## Pr<sub>5</sub>B<sub>2</sub>C<sub>5</sub> (No. 130)
r²SCAN results
Pr 5d partial density of states at the Fermi level per eV per Pr atom: 0.57
B 2p partial density of states at the Fermi level per eV per B atom: 0.091
C 2p partial density of states at the Fermi level per eV per C atom: 0.14

## CdRhTb<sub>4</sub> (No. 216)
r²SCAN results
Tb 5d partial density of states at the Fermi level per eV per Tb atom: 0.83
Rh 4d partial density of states at the Fermi level per eV per Rh atom: 0.15
Cd 4d partial density of states at the Fermi level per eV per Cd atom: 0.014

## ZnRhBa<sub>2</sub>N (No. 11)
r²SCAN+rVV10 results
Ba 5d partial density of states at the Fermi level per eV per Ba atom: 0.16
Rh 4d partial density of states at the Fermi level per eV per Rh atom: 0.30
Zn 3d partial density of states at the Fermi level per eV per Zn atom: 0.008
N 2p partial density of states at the Fermi level per eV per N atom: 0.21

## GaTi<sub>4</sub>C<sub>2</sub>Sb (No. 187)
r²SCAN results
Ti 3d partial density of states at the Fermi level per eV per Ti atom: 0.56
Ga 4s partial density of states at the Fermi level per eV per Ga atom: 0.018
Ga 4p partial density of states at the Fermi level per eV per Ga atom: 0.12
C 2p partial density of states at the Fermi level per eV per C atom: 0.042
Sb 5s partial density of states at the Fermi level per eV per Sb atom: 0.020
Sb 5p partial density of states at the Fermi level per eV per Sb atom: 0.38